| crystal | symmetry | system | method | remark | result |
|---|---|---|---|---|---|
| gaseous Pd(O2CH) | - | name: (formato)palladium | binary-encounter-Bethe (BEB) theory on Hartree-Fock orbitals with an ωB97M-V threshold | not checked against measurements; Hartree-Fock's electronic state may differ from DFT's | peak electron-impact total ionization cross section (TICS) 9.92 Å²; incident electron energy at maximum ionization cross section 92 eV |
| peroxo species hosting self-trapped holes (charge state +2) in reduced-density a-InGaZnO$_4$ (4.75 g/cm³) | - | on atoms at most a few Å from an O site at the VB maximum, starting bond distances to Zn/Zn/In = 1.92/1.94/2.12 Å, E$_C$ − E$_F$ = 0, ref. perfect film | HISS | a learned potential made the glass; not checked against measurements, and a related check on crystals missed; one site in one model; includes a lasting rearrangement of the glass | energy required to form the defect in charge state +2 4.22 eV |
| surface-methylated a-SiO$_2$ mimicking SiOCH (per nm²: 2.8 Si-CH$_3$, 1.4 OH) with O-MoOF$_3$* grafted by reaction of MoOF$_4$ at O-H* (byproduct HF) | - | reaction MoOF3* + H2 → MoHOF2* + HF, cell footprint 1.45 nm², gas pressure set to 10 Pa | transition-state theory on rev-vdW-DF2//r²SCAN+rVV10 | not checked against measurements; one patch of a glass that a learned potential made; the reference surface relaxed to a lower form; the slab may have a lower form | E$_a$(from adsorbed state, 250 °C) in the Arrhenius rate law 1.49 eV; decadic logarithm of the rate coefficient in s⁻¹ for reaction out of the adsorbed state at 250 °C -3.1; log10 of the rate constant of the reverse reaction in s⁻¹ at 250 °C 6.3; E$_A$ (Arrhenius) for volatile product desorption at 250 °C 0.48 eV; 250 °C desorption rate constant of the gaseous product, as log10(k/s⁻¹) 11.0; log10 of the reactive sticking probability at 250 °C -16.8 |
| isolated neutral In–Te atom pair | - | pair potential normalized to the Coulomb repulsion of the bare nuclei, lowest electronic state obtained | scalar-relativistic r²SCAN | not checked against measurements | interatomic screening function at 0.8 Å separation 0.0158; interatomic screening function at 0.9 Å separation 0.0114; interatomic screening function at 1 Å separation 0.00801; interatomic screening function at 1.1 Å separation 0.00560; interatomic screening function at 1.2 Å separation 0.00391; interatomic screening function at 1.3 Å separation 0.00274 |
| gaseous Sn(vinyl)2⁺ | - | doublet, cation of: divinyltin | ωB97X-D3(BJ) | - | distance from the tin centre to a ligand carbon atom 2.097 Å; C–Sn–C angle 120 degrees |
| tetragonal dizirconium silicide | I4/mcm, #140 | - | PBEsol | not checked against measurements | square of the intraband plasma energy along the a axis 8.24 eV²; squared Drude plasma frequency (ħω_p)² along c 21.1 eV² |
| adsorbed cyclo-CH$_2$CHCHCHCHCH on the (211) surface of iridium | - | - | rev-vdW-DF2 | - | Bader charge on the adsorbate (net) -0.12 e; ΔΦ upon adsorption (1 adsorbate per 1.09 nm²) -0.90 eV; highest adsorbate normal-mode frequency (harmonic approximation) 3073 cm-1 |
| gas-phase reaction Si(CH3)2(N(CH3)2)2 + Si(CH3)(OSiH3)3 → Si(CH3)3(N(CH3)2) + Si(OSiH3)3(N(CH3)2) | - | second reactant: a molecular model of a methyl; surface modeled: a low-k organosilicate | ωB97X-D3(BJ) | - | reaction entropy ΔS$_r$ (298 K, 1 bar) 20.4 J/(mol K); ΔZPE of reaction -0.9 kJ/mol |
| reaction Ti(CH3CH(CH3)O)3(CH3C(CH3)O)* → Ti(CH3CH(CH3)O)3* + CH3C(CH3)O* on N/Ti-terminated TiN(100) | - | - | optB88-vdW//rev-vdW-DF2 | this method puts whole depositions too far uphill | reaction energy relative to isolated adsorbed species, without coadsorbate interactions 1.28 eV |
| Si–O bond cleavage in SiF$_3$-OSi(OH)F$_2$ (a cluster model of SiO$_2$) by F⁻ in aqueous solution | - | 1 M etchant, 3 more waters treated explicitly, associative channel | ωB97M-V/SMD//B3LYP-D4 | this method missed its lab check; no saddle was found, so a constrained structure stands in for it | electronic energy of TS1 (Si–O bond formation and 2 H transfers) relative to the separated reactants -54.1 kJ/mol |
| cubic molybdenum | Im-3m, #229 | substitutional-interstitial Al-O pair (Al on the Mo site), 108-atom host supercell | RPBE on rescaled r²SCAN geometries | not checked against measurements; the interaction reaches far, so further shells and periodic images may matter | E$_{bind}$ for the most energetically favourable geometry found (positive if bound) 0.963 eV |
| diamond cubic elemental silicon | Fd-3m, #227 | carbon interstitial paired with a hydrogen interstitial, charge -1, atom: C with 1 H at 1.10 Å and 3 Si at 1.88 to 1.89 Å, part of the defect | HSE06 ΔSCF on r²SCAN geometries | such values missed their lab check; one k-point can split like atoms by about 0.3 eV | C 1s binding energy minus that of carbon substituting for silicon in charge state 0 -1.58 eV |
| reaction CoH(PF3)4(g) + 2 SiH4(g) → CoSi2(s) + 4 PF3(g) + 9/2 H2(g) | - | - | optB88-vdW//rev-vdW-DF2 | this method missed its lab check, putting depositions too far uphill | E$_{elec}$(products) − E$_{elec}$(reactants) 0.57 eV; ΔG$_{rxn}$ (200 °C, each gas at 1 bar) -3.37 eV; ΔG$_{rxn}$ (300 °C, each gas at 1 bar) -4.10 eV; ΔG$_{rxn}$ (400 °C, each gas at 1 bar) -4.84 eV |
| two-layer InSe in parallel orientation (lower layer AbbA, upper layer BccB) | - | ε$_{xx}$ = ε$_{yy}$ = -1%, atomic planes listed from the bottom, A/B/C for anions and a/b/c for cations | rev-vdW-DF2 with spin-orbit coupling | not checked against measurements | VBM relative to the vacuum level above (at 0.19 of the way from Γ to K) -5.865 eV; VBM weight on layer 1 from the bottom 50 %; VBM weight on layer 2 from the bottom 50 %; Γ-valley conduction band edge E$_c$ relative to the vacuum level on the upper side -4.780 eV; proportion of the conduction-band-edge state localised in layer 1 from the bottom 49 %; proportion of the conduction-band-edge state localised in layer 2 from the bottom 51 % |
| Ni(CH2CHCH2)Cp + AlH(CH$_3$)$_2$ → NiHCp + Al(CH$_2$CHCH$_2$)(CH$_3$)$_2$ (ligand exchange, gas phase) | - | - | PBE0-D3(BJ)//ωB97X-D3(BJ) | not checked against measurements | 298 K reaction enthalpy 73.1 kJ/mol |
| polar orthorhombic ZrO$_2$ with Ti substituting for 6.25% of the cations | - | film orientation (111), biaxial strain -1%, one Zr$_{30}$Ti$_2$O$_{64}$ SQS, switching path: uniform, via tetragonal | r²SCAN+rVV10 | - | anion switching displacement relative to the cations (mean) 0.583 Å; effective charge per anion over the polarization reversal path -1.98 e |